GGA-PBEsol gives Al₃Ru₂ (space group #139) (Os₂Al₃ prototype, fully relaxed shear in the (001)[010] slip system) (remark: the same calculation in r2SCAN missed its lab check) an ideal shear strength (ISS) taken as the first peak in true stress of 16.9 GPa.
HSE06 on r²SCAN geometries gives an ordered alloy with Sn on 1 of 16 Ge sites in Ge (space group Fd-3m) (neutral Ge15Sn cell of symmetry F-43m, in shear on (111) along [11-2], other stresses relaxed) (remark: not checked against measurements; a rough estimate, from a coarse k-mesh; earlier instabilities weren't tested) a theoretical shear strength estimated at the r2SCAN peak-stress strain of 6.36 GPa.
r²SCAN predicts that Al3Sc (space group Pm-3m) (L12 structure, in shear on (111) along [-1-12], other stresses relaxed) (remark: this method missed its lab check; in r2SCAN an instability sets in before the peak) has an ideal shear strength (ISS) taken as the first peak in true stress of 12.8 GPa and a normalized ideal shear strength τ_max/G of 0.152.
RPBE gives a periodically ordered alloy containing 1 As_P per 8 P lattice sites in InP (space group #216) (electrically neutral F-43m cell of In₈P₇As, shear loading along [11-2] on (111), fully relaxed apart from the imposed shear) (remark: not checked against measurements; earlier instabilities weren't tested) an ideal shear strength (ISS) taken as the first peak in true stress of 4.20 GPa, a critical engineering shear strain at the stress peak of 38.5 % and a relative change in ideal shear strength τ_max vs. the pure host of -4.7 %.
RPBE gives Si (space group P63/mmc) (hexagonal-diamond structure, in shear on (0001) along [2-1-10], other stresses relaxed) (remark: the same calculation in r2SCAN missed its lab check) an ideal shear strength (ISS) taken as the first peak in true stress of 8.63 GPa.
GGA-PBEsol predicts that Cu3Sn (space group Pmmn) (D0a structure, axes b < c < a, in shear on (001) along [010], other stresses relaxed) (remark: the same calculation in r2SCAN missed its lab check) has an ideal shear strength (ISS) taken as the first peak in true stress of 5.59 GPa.
GGA-PBEsol gives NiGe (space group Pnma) (MnP-type structure, axes b < a < c, in shear on (101) along [010], other stresses relaxed) (remark: the same calculation in r2SCAN missed its lab check; the functionals may not fail in the same way) an ideal shear strength (ISS) taken as the first peak in true stress of 7.85 GPa.
RPBE predicts that InAs (space group #216) ((111)[11-2] shear test under a steady hydrostatic tensile preload of 2 GPa, otherwise free to deform, stress and strain zeroed after preloading) (remark: not checked against measurements) has an ideal shear strength (ISS) taken as the first peak in true stress of 3.75 GPa and a critical engineering shear strain at the stress peak of 42 %.